DFT results

According to PBEsol ΔSCF on r²SCAN+rVV10 geometries, an N atom (bonded to 2 H and C, and to Ga of the surface) of intact adsorbed aniline on clean In0.5Ga0.5As(110) (0.69 nm⁻² coverage) (remark: not checked against measurements; the alloy is an ordered stand-in) has a core-level N 1s binding-energy shift (relative to N bonded to 2 H and C in gaseous aniline) of -0.10 eV.
At the DD-PBE0 on HSE06 geometries level, the (B_Si–Te_Si) defect complex in diamond cubic elemental silicon [Fd-3m] (charge 0, spin 1/2, about Cs symmetry, nucleus: Te with 1 B at 2.40 Å and 3 Si at 2.64 to 2.66 Å, part of the defect, 2.66 Å from the atom with the most spin) (remark: the cell is far too small for this state; sensitive to the k-mesh; the isotropic part lacks core polarization) shows an isotropic ¹²⁵Te hyperfine coupling a of -2833 MHz and an axial ¹²⁵Te hyperfine coupling b (A∥ = a + 2b) of -7.02 MHz.
At the B3LYP-D4/C-PCM with no outer waters level, [Pd(C3H3O4)(H2O)3]+ in aqueous media (square planar, singlet, ligand bound by 1 carboxyl O, protonated at carboxyl O; ligand, in any protonation state: malonate) shows a bond length from Pd to the ligand's carboxyl O of 1.999 Å, a shortest bond length from Pd to water of 2.035 Å and a longest bond length from Pd to water of 2.063 Å.
At the PBEsol ΔSCF on r²SCAN+rVV10 geometries level, a V atom (in C3H8O3V; bonded to 3 O, and to O of the surface) of the adsorbed product of the step O-VO(OiPr)2* + H2O → O-VO(OH)(OiPr)* + iPrOH (earlier: VO(OiPr)3 binds at O-H and loses OiPr as iPrOH) on α-cristobalite SiO2(101) with 4.9 single silanols per nm² (coverage 0.61 per nm²) (remark: its lab check passed, but had no case like this; its calibration, in a metal, may not carry over; the product may have lower forms; less sure, as electrons probably drifted into a level that the hole pulls down; less sure for a transition metal in a compound) shows a core-level V 2p3/2 binding energy (from the vacuum level of the adsorbate-free surface, calibrated to one measured line) of 522.65 eV.